{"formula": "GeC3O8", "sg": "No. 5", "case": "+4.5% biaxial strain parallel to (001), zero out-of-plane strain", "xc": "GLLB-SC", "mean electron mass [electron masses]": 1.01}
{"formula": "TiSiO4", "sg": "No. 65", "case": "+3% biaxial strain parallel to (001), zero out-of-plane strain", "xc": "B3LYP", "calculated band gap [eV]": 3.0}